At the LDA level, rhombohedral NbIr3 in R-3m shows a density of states N(E) averaged over approximately E_F ± 0.4 eV of 0.435 states/eV per atom. According to HSE06, a neutral Cu vacancy in Heusler HfCu2Al (32-atom cell) has a density of states N(E) averaged over approximately E_F ± 0.4 eV of 0.238 states/eV per atom. At the PBEsol level, orthorhombic Sr4PdZn3 in Pmm2 shows a density of states N(E) averaged over approximately E_F ± 0.4 eV of 0.685 states/eV per atom. At the r2SCAN level, WCo2 in Fd-3m shows a density of states N(E) averaged over approximately E_F ± 0.4 eV of 1.060 states/eV per atom, a spin polarisation in the vicinity of the Fermi level of -29.06 % and a largest local magnetic moment (spin contribution) of 1.877 μB. According to rVV10, a neutral Se-on-S antisite (site 2 of 2) in trigonal Hf4S2Se5Te in P3m1 (48-atom cell) has a density of states N(E) averaged over approximately E_F ± 0.4 eV of 0.170 states/eV per atom. At the HISS+SOC level, orthorhombic TiW2NbO8 in Cmmm shows a density of states N(E) averaged over approximately E_F ± 0.4 eV of 0.197 states/eV per atom. According to r²SCAN+D3(BJ)-ATM, a neutral Sc-on-Ti antisite (site 1 of 2) in ScTi3 in Pmmn (32-atom cell) has a density of states N(E) averaged over approximately E_F ± 0.4 eV of 1.124 states/eV per atom. According to r2SCAN, a Re dopant on a Mn site in tetragonal TiMn2Al in P4/mmm (1 in 16) (remark: doubtful) has a density of states N(E) averaged over approximately E_F ± 0.4 eV of 0.561 states/eV per atom, a spin polarisation in the vicinity of the Fermi level of -30.32 %, a total spin magnetic moment of the cell of 27.15 μB and a largest local magnetic moment (spin contribution) of 2.755 μB. According to HSE06, a Si dopant on a Bi site (5-fold site) in triclinic BaRhPdBi2 in P-1 (1 in 12) has a density of states N(E) averaged over approximately E_F ± 0.4 eV of 0.471 states/eV per atom. At the HSE06 level, a neutral Zn vacancy in tetragonal La2MnZnN in P4/mmm (30-atom cell) shows a density of states N(E) averaged over approximately E_F ± 0.4 eV of 0.495 states/eV per atom, a total spin magnetic moment of the cell of 0.000 μB and a largest local magnetic moment (spin contribution) of 3.465 μB. At the HSE06 level, a Sr dopant on a La site in tetragonal LaScGa2 in P4/mmm (1 in 8) shows a density of states N(E) averaged over approximately E_F ± 0.4 eV of 0.461 states/eV per atom. At the TASK level, orthorhombic Pd8CuSi2 in Immm shows a density of states N(E) averaged over approximately E_F ± 0.4 eV of 0.401 states/eV per atom. According to HSE06, trigonal La3Pt2CuIn3 in P31m has a density of states N(E) averaged over approximately E_F ± 0.4 eV of 0.436 states/eV per atom. According to PBEsol, trigonal Hf2Ti3N4 in P-3m1 has a density of states N(E) averaged over approximately E_F ± 0.4 eV of 0.495 states/eV per atom. According to SOGGA, a neutral Cr vacancy in tetragonal Nb2Cr in I4/mmm (27-atom cell) has a density of states N(E) averaged over approximately E_F ± 0.4 eV of 1.094 states/eV per atom. According to r2SCAN, a Cl dopant on a Se site (next to 2 Pt and 1 Ta) in a sheet of TaPtS2Se2 (25% Cl) has a density of states N(E) averaged over approximately E_F ± 0.4 eV of 0.347 states/eV per atom.